| Formula | System | Theory | Remark | Result |
|---|---|---|---|---|
| 1H-WS2 monolayer, free-standing, with two side-by-side S vacancies in the upper S plane and one Ta atom | - | rev-vdW-DF2 on r²SCAN+rVV10 geometries | the same calculation in r2SCAN+rVV10 missed its lab check; the highest hop lies on one face, not in the crossing | energy relative to the free atom (at the transition state for passing through) -2.08 eV; energy relative to an adatom on the pristine sheet (at the transition state for passing through) 0.16 eV |
| single Mo atom on free-standing graphene with a double vacancy in its 555-777 reconstruction | - | HSE06+rVV10 on r²SCAN+rVV10 geometries | the same calculation in r2SCAN+rVV10 missed its lab check; the saddle is unconfirmed | energy relative to the free atom (at the transition state for passing through) 1.50 eV; energy relative to an adatom on the pristine sheet (at the transition state for passing through) 1.76 eV |
| one Cr atom on defect-free freestanding single-layer 1T-HfS2 | - | HSE06+rVV10 on r²SCAN+rVV10 geometries | the same calculation in r2SCAN+rVV10 missed its lab check; may not be converged | energy relative to the free atom (at the transition state for passing through) 1.48 eV |
| Sn (single atom) / free-standing pristine 1L GaSe | - | rev-vdW-DF2 on r²SCAN+rVV10 geometries | the same calculation in r2SCAN+rVV10 missed its lab check; may not be converged | energy relative to the free atom (at the transition state for passing through) 0.51 eV |
| one W atom on free-standing graphene with a trivacancy | - | HSE06+rVV10 on r²SCAN+rVV10 geometries | the same calculation in r2SCAN+rVV10 missed its lab check; may not be converged | energy relative to the free atom (at the transition state for passing through) -9.71 eV; energy relative to an adatom on the pristine sheet (at the transition state for passing through) -9.16 eV |
| one Hf atom on defect-free freestanding single-layer 1T-TiS2 | - | RPBE on r²SCAN+rVV10 geometries | the same calculation in r2SCAN+rVV10 missed its lab check | energy relative to the free atom (at the transition state for passing through) -4.67 eV |
| single O atom interacting with a perfect free-standing graphene monolayer | - | rev-vdW-DF2 on r²SCAN+rVV10 geometries | r2SCAN+rVV10 missed the one such barrier measured; bonds of the sheet break open; partly strain, at r2SCAN+rVV10's lattice constant | energy relative to the free atom (at the transition state for passing through) 2.93 eV; energy relative to ½ O2 (at the transition state for passing through) 5.99 eV |
| one Fe atom on free-standing graphene with a divacancy | - | RPBE on r²SCAN+rVV10 geometries | the same calculation in r2SCAN+rVV10 missed its lab check; may not be converged | energy relative to the free atom (at the transition state for passing through) -4.43 eV; energy relative to an adatom on the pristine sheet (at the transition state for passing through) -4.45 eV |
| one Pd atom on defect-free freestanding single-layer 1T-HfSe2 | - | HSE06+rVV10 on r²SCAN+rVV10 geometries | the same calculation in r2SCAN+rVV10 missed its lab check; may not be converged | energy relative to the free atom (at the transition state for passing through) -1.07 eV |
| Nb (single atom) / free-standing pristine 1L 1H-WS2 | - | RPBE on r²SCAN+rVV10 geometries | the same calculation in r2SCAN+rVV10 missed its lab check | energy relative to the free atom (at the transition state for passing through) 1.74 eV |
| isolated Mn atom on substrate-free 1T-SnS2 single layer with a cross-layer S vacancy pair on nearest-neighbour top and bottom sites | - | r²SCAN+rVV10 | this method missed its lab check | energy relative to the free atom (at the transition state for passing through) -1.83 eV; energy relative to bulk Mn (at the transition state for passing through) 1.62 eV; energy relative to an adatom on the pristine sheet (at the transition state for passing through) 1.44 eV |
| one Y atom on a free-standing octahedral (1T) HfSe2 monolayer missing one Se atom from its upper face | - | r²SCAN+rVV10 | this method missed its lab check; may not be converged | energy relative to the free atom (at the transition state for passing through) -2.03 eV; energy relative to bulk Y (at the transition state for passing through) 2.31 eV; energy relative to an adatom on the pristine sheet (at the transition state for passing through) 2.16 eV |
| single Sn atom on free-standing monolayer 1H-MoSe2 with a V_MoSe3 vacancy complex (one Mo and three neighbouring Se, cut from the upper face) | - | HSE06+rVV10 on r²SCAN+rVV10 geometries | the same calculation in r2SCAN+rVV10 missed its lab check; the top is a crossing of two electronic states | energy relative to the free atom (at the transition state for passing through) -3.23 eV; energy relative to an adatom on the pristine sheet (at the transition state for passing through) -2.11 eV |
| isolated Re atom on suspended single-layer h-BN with a V_B defect whose 3 nearest-neighbour atoms are replaced by O | - | rev-vdW-DF2 on r²SCAN+rVV10 geometries | the same calculation in r2SCAN+rVV10 missed its lab check; the top is a crossing of two electronic states; a second code binds it more weakly | energy relative to the free atom (at the transition state for passing through) 1.27 eV |
| one boron atom on free-standing single-layer hexagonal BN containing a single nitrogen vacancy | the relaxed defect's two sides differ, and one is called the upper | RPBE-D3(0) on r²SCAN+rVV10 geometries | r2SCAN+rVV10 missed the one such barrier measured; changing places with one of the sheet's atoms may be far easier; partly strain, at r2SCAN+rVV10's lattice constant | energy relative to the free atom (at the transition state for passing through) -5.98 eV; energy relative to an adatom on the pristine sheet (at the transition state for passing through) -5.42 eV |
| one Ru atom on a free-standing GaS monolayer missing one S atom from its upper face | - | r²SCAN+rVV10 | this method missed its lab check; the highest hop lies on one face, not in the crossing | energy relative to the free atom (at the transition state for passing through) -1.59 eV; energy relative to bulk Ru (at the transition state for passing through) 5.08 eV; energy relative to an adatom on the pristine sheet (at the transition state for passing through) -0.09 eV |
| V (single atom) / free-standing pristine 1L 1H-WSe2 | - | HSE06+rVV10 on r²SCAN+rVV10 geometries | the same calculation in r2SCAN+rVV10 missed its lab check; the top is a crossing of two electronic states | energy relative to the free atom (at the transition state for passing through) 0.31 eV |
| one Br atom on free-standing graphene with a six-atom hole (one ring) whose 6 rim atoms are replaced by O | - | r²SCAN+rVV10 | r2SCAN+rVV10 missed the one such barrier measured | energy relative to the free atom (at the transition state for passing through) 0.40 eV; energy relative to ½ Br2 (at the transition state for passing through) 1.56 eV |
| one Sb atom on free-standing monolayer h-BN with a single B vacancy | - | RPBE on r²SCAN+rVV10 geometries | the same calculation in r2SCAN+rVV10 missed its lab check; the top is a crossing of two electronic states | energy relative to the free atom (at the transition state for passing through) -1.37 eV; energy relative to an adatom on the pristine sheet (at the transition state for passing through) -1.48 eV |
| isolated Cu atom on substrate-free 1T-PtSe2 single layer with a cross-layer Se vacancy pair on nearest-neighbour top and bottom sites | - | rev-vdW-DF2 on r²SCAN+rVV10 geometries | the same calculation in r2SCAN+rVV10 missed its lab check; may not be converged | energy relative to the free atom (at the transition state for passing through) -2.49 eV; energy relative to an adatom on the pristine sheet (at the transition state for passing through) -0.75 eV |
| one Nb atom on free-standing monolayer 1H-MoS2 with O in place of one S of the upper face | - | RPBE on r²SCAN+rVV10 geometries | the same calculation in r2SCAN+rVV10 missed its lab check | energy relative to the free atom (at the transition state for passing through) -0.19 eV; energy relative to an adatom on the pristine sheet (at the transition state for passing through) 1.97 eV |
| isolated Zr atom on substrate-free 1T-HfS2 single layer with a cross-layer S vacancy pair on nearest-neighbour top and bottom sites | - | HSE06+rVV10 on r²SCAN+rVV10 geometries | the same calculation in r2SCAN+rVV10 missed its lab check; includes a lasting relaxation of the sheet | energy relative to the free atom (at the transition state for passing through) -3.82 eV; energy relative to an adatom on the pristine sheet (at the transition state for passing through) 1.18 eV |
| one Al atom on a free-standing GaSe monolayer missing one Se atom from its upper face | - | rev-vdW-DF2 on r²SCAN+rVV10 geometries | the same calculation in r2SCAN+rVV10 missed its lab check; may not be converged | energy relative to the free atom (at the transition state for passing through) -0.60 eV; energy relative to an adatom on the pristine sheet (at the transition state for passing through) 0.38 eV |
| Y (single atom) / free-standing pristine 1L GaS | - | HSE06+rVV10 on r²SCAN+rVV10 geometries | the same calculation in r2SCAN+rVV10 missed its lab check | energy relative to the free atom (at the transition state for passing through) -1.09 eV |